Simulation summary

Formula; System; Method; Remark; Initial-state contribution to the O 1s binding energy shift from the average over O atoms in the defect-free film [eV]; O 1s binding energy shift without final-state effects, relative to the same atom in the absence of the defect [eV]
InGaZnO4 in the amorphous phase; "O atom (bonded to 2 In, 1 Ga and 1 Zn; 3.27 Å from the defect) at an O vacancy (charge 0; the missing O was bonded to 2 In and 1 Zn; nearest metals In at 1.8 Å, In at 1.8 Å, Zn at 2.9 Å, Zn at 3.4 Å and Ga at 3.6 Å)"; DFT (r2SCAN); "not checked against measurements; a learned potential made the glass; with the core hole its sign may differ"; -0.06; -0.36